Simulation summary

r²SCAN molecular dynamics run on bare Mo(211) slab, recoil ejection of Mo from the surface, primary knock-on atom: outermost Mo with 8 Mo–Mo bonds to the surface, 7.444 eV along the outward normal, 0.97 nm² simulation cell, 0 K, one trajectory finished: E⊥(Mo) at t = 160.73 fs = 0.72 eV, E⊥(Mo) at t = 208.73 fs = 0.52 eV